hcp Co (P63/mmc), interstitial He, in the lowest form on its migration path
functional: PBEsol
local moment on the solute: 0.0 μB
change in the total moment from the defect: -0.5 μB

hexagonal close-packed titanium, cobalt at a substitutional site
functional: PBEsol
local moment on the solute: 0.0 μB
change in the total moment from the defect: 0.0 μB